Computed values

## cubic indium phosphide (space group F-43m, no. 216), C(i) defect, in the lowest form on its migration path
HSE06 results
remark: a rival form or path lies close; the same calculation in r2SCAN missed its lab check
lowest principal value of the elastic dipole (positive if it expands the crystal) (charge +2, Fermi level at the valence band top): 9.5 eV
middle principal value of the elastic dipole (positive if it expands the crystal) (charge +2, Fermi level at the valence band top): 10.7 eV
highest principal value of the elastic dipole (positive if it expands the crystal) (charge +2, Fermi level at the valence band top): 10.7 eV